According to PBEsol+D3, P_S (site 1 of 2) in Cd₂SSe (P1̄) (on 1 of 9 sublattice sites) (remark: doubtful: it includes the strain energy of another functional's geometry) has an energy of substitution of 2.17 eV.
At the r2SCAN meta-GGA level, Cd_Mg (10-fold site) in Mg₅PtY (Cmcm) (on 1 of 30 sublattice sites) shows an energy of substitution of -0.25 eV.
According to HSE06 hybrid DFT, Ru substituting for Ge in Sc5Ge3 (P63/mcm) (1 in 12) has an energy of substitution of 1.31 eV.
At the HSE06 hybrid DFT level, Cd substituting for Hg in Hg4ZnSeTe4 (I-4) (1 in 12) (remark: doubtful: it includes the strain energy of another functional's geometry) shows an energy of substitution of -0.71 eV.
At the r²SCAN+D3(BJ)-ATM level, Sb_Hg in HgSeTe₄Zn₄ (R3m) (on 1 of 4 sublattice sites) shows an energy of substitution of 1.73 eV.
According to DFT-LDA, Te_Se (site 1 of 2) in C₃NSe₄Y₈ (R3̄m) (on 1 of 8 sublattice sites) (remark: doubtful: it includes the strain energy of another functional's geometry) has an energy of substitution of 1.57 eV.
At the DFT (PBEsol) level, Pb_Sn (8-fold site) in AgLa₂Rh₄Sn₃ (C222) (on 1 of 9 sublattice sites) shows an energy of substitution of 0.73 eV.
According to r²SCAN+SOC, Pd_Rh in PtRhV₆ (Pm3̄) (on 1 of 4 sublattice sites) has an energy of substitution of 0.89 eV.